Calculated properties

1. monoclinic ordered In₀.₁₂₅Al₀.₈₇₅N in Cm, Agᵢ center, an ordered alloy: r²SCAN distance from the Ag atom to its nearest neighbour, N (charge +1) 2.04 Å
2. 2H-aluminium nitride, Ag_Al center: HSE distance from the Ag atom to its nearest neighbour, N (charge +1) 2.12 Å, displacement of the Ag atom from the lattice site (charge +1) 0.01 Å, distance from the Ag atom to its nearest neighbour, N (charge 0) 2.12 Å, displacement of the Ag atom from the lattice site (charge 0) 0.07 Å, distance from the Ag atom to its nearest neighbour, N (charge -1) 2.14 Å, displacement of the Ag atom from the lattice site (charge -1) 0.02 Å
3. wurtzite GaN in P63mc, interstitial Ag: DD-RSH-CAM (remark: this charge state isn't settled) distance from the Ag atom to its nearest neighbour, N (charge +2) 2.09 Å